TbLuBr3 in Pbam | HSE06 (remark: 4f levels left out) | theoretical least direct gap: 1.24 eV